{"formula": "hexagonal HNiOCl (11-20) surface", "sg": "No. 186", "case": "6.6 Å thick", "xc": "HISS", "electron affinity [eV]": 3.19}
{"formula": "monoclinic InSbTe4 (010) surface", "sg": "No. 12", "case": "6.5 Å thick", "xc": "HSE06 hybrid DFT", "remark": "doubtful: this k-mesh is coarse for a metal", "electron affinity [eV]": 4.72}
{"formula": "germanium(II) sulfide", "case": "nanosheet", "xc": "HSE06 hybrid DFT", "remark": "doubtful", "electron affinity [eV]": 3.80}
{"formula": "Al2B4N5P", "sg": "R3", "case": "sheet, 2 layers", "xc": "rev-vdW-DF2", "remark": "doubtful", "electron affinity [eV]": 4.44}
{"formula": "tetragonal Cs2TeCl4Br2 (101) surface", "sg": "No. 139", "case": "12.2 Å thick", "xc": "rSCAN", "electron affinity [eV]": 3.40}
{"formula": "tetragonal lead tin selenide (Pb3SnSe4)", "sg": "No. 123", "case": "(110) face, 6.1 Å thick", "xc": "GGA-PBEsol", "electron affinity [eV]": 3.22}
{"formula": "RbCl2F", "sg": "Cm", "case": "(010) surface, 4.6 Å film", "xc": "HSE06 hybrid DFT", "electron affinity [eV]": 2.69}
{"formula": "rhombohedral scandium silver telluride (ScAgTe2)", "sg": "No. 160", "case": "(11-20) face, 8.4 Å thick", "xc": "HISS+SOC", "electron affinity [eV]": 3.88}
{"formula": "orthorhombic Cd5SSe4 (100) surface", "sg": "No. 71", "case": "7.9 Å thick", "xc": "r2SCAN meta-GGA", "electron affinity [eV]": 4.82}
{"formula": "trigonal GaAl2N2P (11-20) surface", "sg": "No. 156", "case": "6.7 Å thick", "xc": "r2SCAN meta-GGA", "electron affinity [eV]": 3.84}
{"formula": "tetragonal calcium tungsten nitride (Ca3W2N6)", "sg": "No. 139", "case": "(101) face, 3.8 Å thick", "xc": "r2SCAN meta-GGA", "electron affinity [eV]": 2.28}
{"formula": "trigonal zirconium tin selenide (ZrSn2Se6)", "sg": "No. 162", "case": "nanosheet, 1L nanosheet", "xc": "SOGGA", "electron affinity [eV]": 5.73}